DFT results

an O vacancy near the interface of amorphous La2O3 on amorphous SiO2, 3.3 Å into the amorphous SiO2 from interface 1, at a site bonded to 2 Si by TASK (remark: one site in one model; one charge is only metastable; the same calculation in HSE06 missed its lab check) => defect level (+1/0) above E_V of a-La2O3 -0.26 eV